epsilon-TaN in P-62m, no. 189
functional: r2SCAN meta-GGA
unit-cell parameter a: 5.201 angstrom
cell parameter along the c axis: 2.910 angstrom
measured: a = 5.191, c = 2.906 Å (ε, hexagonal)

monoclinic VHfS2Se2 in C2/m, no. 12
functional: HSE06+D3(BJ)
remark: doubtful: it includes the strain energy of another functional's geometry
formation energy: -1.27 eV/atom

tetragonal SnCdK2S4(001) in I-42m, no. 121, 13.4 Å film
functional: r2SCAN meta-GGA
surface energy γ: 0.83 J/m^2

tetragonal Zn5Sc4Ca(101) in P4/mmm, no. 123, 9.9 Å film
functional: DFT-LDA
work function φ: 3.54 eV